We ran r²SCAN on Si at the hcp Ru Σ13 (31-40)[0001] symmetric tilt boundary (substituting for Ru 2.5 Å from the boundary plane, one solute atom per 0.83 nm²) (remark: this method missed its lab check) and found that its ΔE_seg (bulk Ru substitutional reference, negative = exothermic segregation) is -0.22 eV.